Computed values

- Ga solute in (001)-oriented Si (−3.5% strain) in contact with As at Δμ = −0.2 eV: LDA surface energy 0.551 J/m², clearing potential -0.940 eV, mean surface stress 1.81 N/m, distance to a phase boundary 0.74 eV, segregation energy -0.220 eV